Simulation summary

PET-MAD-S 1.6 (machine-learned potential) run on monoclinic Na2H2S [C2/c] (remark: without LO-TO splitting) finished: top optical phonon = 4278 cm-1
PET-OMat-S (machine-learned potential) run on BaSr3Ga4In4 [Pm] (remark: without LO-TO splitting) finished: top optical phonon = 154 cm-1